According to SCAN, CaCoNiSi2 [No. 119] has a density of states within about 0.4 eV of the Fermi level of 0.605 states/eV per atom.